First-principles data

HSE06 gives the (10-10) surface of Y3PtGa3Sn2 (P-62m) (12.5 Å film) (remark: doubtful: it includes the strain energy of another functional's geometry) an E_surf of 0.72 J/m².

r²SCAN predicts that CdAl4SbAs2PSe (Pm, no. 6) has a harmonic average of the effective mass of holes over crystal directions of 0.329 m₀ and a CdAl4SbAs3Se–CdAl4SbP3Se mixing energy (Pm endmembers as reference) of -0.469 meV/atom.

HSE06 gives neutral lead on the magnesium site (next to 4 S and 2 Se) in Mg2Pb4S5Se (Pmm2, no. 25) (supercell size: 24 atoms) a calculated maximum gap around the Fermi energy of 0.865 eV and a calculated occupied-unoccupied gap of 0.865 eV.

r²SCAN gives a neutral C interstitial in Ca2Mg5As3N2 (I4/mmm) (24-atom cell) a density of states within about 0.4 eV of the Fermi energy of 0.021 states/eV per atom.

PET-OMat-S (machine-learned potential) predicts that the (11-20) surface plane of intermetallic Pt2NiAg (R-3m, no. 166) (8.2 Å slab) has an E_surf of 1.72 J/m².

r²SCAN gives the (11-20) surface plane of FrLuSe2 (francium lutetium selenide) (R-3m, no. 166) (6.2 Å slab) an ionization potential of 3.92 eV.

PBEsol gives cobalt at the cadmium position in wurtzite CdTe (P63mc, no. 186) (1 out of 18) a ΔE_sub of 1.74 eV.

optB88-vdW gives antimony at the lead position in NaAuPbSe2 (sodium gold lead selenide) (P-1, no. 2) (1 out of 6) a calculated maximum gap around the Fermi energy of 0.739 eV and a calculated occupied-unoccupied gap of 0.000 eV.

HSE06+D3(BJ) gives Sn substituting for Se (site 1 of 2) in β-SeO2 (Pmc21) (1 in 16) (remark: doubtful: it includes the strain energy of another functional's geometry) a ΔE_sub of -2.10 eV.

r²SCAN gives a neutral Al vacancy (site 1 of 4) in Rh2Ni5Al7 (P2/m) (28-atom cell, from the pure elements) an energy of formation of 2.76 eV.

B3PW91 gives neutral silicon on the germanium site in GeSi5 (P63mc, no. 186) (supercell size: 48 atoms) a calculated maximum gap around the Fermi energy of 1.459 eV and a calculated occupied-unoccupied gap of 1.459 eV.

LDA gives an ultrathin sheet of Sc2BiSbTe6 (Pm, no. 6) (2-layer) (remark: doubtful) an ionization potential of 3.94 eV.

PET-MAD-S 1.6 (machine-learned potential) predicts that zinc at the magnesium position (4-fold site) in intermetallic Ba2Mg3In4Al (C222, no. 21) (1 out of 9) has a ΔE_sub of 0.22 eV.

vdW-DF3-opt1 predicts that the (11-20) surface plane of V4N2PAs (P-6m2, no. 187) (6.0 Å slab) (remark: doubtful: it includes the strain energy of another functional's geometry) has an E_surf of 2.04 J/m².

LDA predicts that GaSnTe (R-3m) has a lowest optical phonon frequency at Γ (imaginary shown as negative) of 34.51 cm^-1.

r²SCAN+D3(BJ) gives an ultrathin sheet of ScSiSe3 (R-3, no. 148) (2-layer) a cleavage energy of 0.32 J/m².

r²SCAN predicts that Y6Ag4AlGa (C2/m) has a mass per unit volume of 6.196 g cm⁻³, a mean NN distance of 3.090 Å, a cell length a of 15.36 Å, a b-axis length of 5.118 Å, a c of 8.852 Å and a lattice angle β of the conventional cell of 125.1 deg.

PBEsol predicts that K2PdNiH6 (P-3m1) has a lowest optical phonon frequency at Γ (imaginary shown as negative) of 60.85 cm^-1.

In experiments on LiF2H (R-3m), a = 3.003, c = 13.186 Å (CsCl2I type). r²SCAN predicts that LiF2H (R-3m, no. 166) has a cell length a of 2.940 Å and a c of 13.11 Å.

r²SCAN predicts that In2Ga3AlAs6 (indium gallium aluminum arsenide) (P-4m2, no. 115) has a cell length a of 4.105 Å and a c of 17.52 Å.

HSE06 predicts that the (100) surface of Cd2SeTe (P4/nmm) (4.2 Å film) (remark: doubtful: this k-mesh is coarse for a metal) has an ionization potential of 5.19 eV.

PBEsol gives bismuth at the antimony position in Cu3SbSe4 (I-42m, no. 121) (1 out of 4) a density of states within about 0.4 eV of the Fermi energy of 0.430 states/eV per atom.

HSEsol predicts that neutral tellurium on the selenium site (site 1 of 3) in Pt5S4Se3Te3 (P3m1, no. 156) (supercell size: 45 atoms) has a density of states within about 0.4 eV of the Fermi energy of 0.161 states/eV per atom.

MS1 predicts that rhodium at the zirconium position in AlB2-type ZrB2 (1 out of 8) has a ΔE_sub of 4.12 eV.

HSE06 gives a substitutional lithium dopant in rhombohedral Sb (R-3m, no. 166) (1 out of 32) a ΔE_sub of -0.07 eV.

HSE06 gives NiPd2Si4 (nickel palladium silicide) (C2/m, no. 12) a density of states within about 0.4 eV of the Fermi energy of 0.238 states/eV per atom.

In the lab, TaPt (phase not stated) shows a band gap of 0 eV (a metal, no gap). MS0 predicts that intermetallic TaPt (Pmma, no. 51) has a calculated bandgap of 0.00 eV.

HISS gives Cd3Zn2S2Te3 (Imm2, no. 44) a calculated bandgap of 1.86 eV.

r²SCAN predicts that Cd5BeS3Te3 (Cm, no. 8) has an E_f of -0.66 eV/atom.

HISS gives a sheet of Ga6Se5S (Cm) (2 layers) (remark: doubtful) a conduction band minimum below the vacuum level of 3.57 eV.

HSE06 predicts that the (100) surface of Ca3Zn (Pnma) (3.9 Å film) (remark: doubtful: it includes the strain energy of another functional's geometry) has an E_surf of 0.55 J/m².

HSE06 predicts that sulfur at the nitrogen position (next to 3 Ta and 3 Ti) in Ti3TaAl2N2 (titanium tantalum aluminum nitride) (P3m1, no. 156) (1 out of 8) has a density of states within about 0.4 eV of the Fermi energy of 0.356 states/eV per atom.